Calculated properties

Si₂S₃O (C2, no. 5); HSE06 hybrid DFT; shortest distance from S to its first shell of neighbours 2.116 Å; longest distance from S to its first shell of neighbours 2.140 Å
bismuth sulfobromide (P2₁/m, no. 11); HSE06+D3; shortest distance from S to its first shell of neighbours 2.611 Å; longest distance from S to its first shell of neighbours 2.729 Å
ordered In₁.₅Al₀.₅S₃ (Cm, no. 8); HSE06+D3; shortest distance from S to its first shell of neighbours 2.171 Å; longest distance from S to its first shell of neighbours 2.983 Å
Ag₂HgSnSTe₃ (Cm, no. 8); DFT (PBEsol); shortest distance from S to its first shell of neighbours 2.468 Å; longest distance from S to its first shell of neighbours 2.654 Å
Pt₃TeS₂Se₃ (Cm, no. 8); r2SCAN+D3(BJ); shortest distance from S to its first shell of neighbours 2.388 Å; longest distance from S to its first shell of neighbours 2.450 Å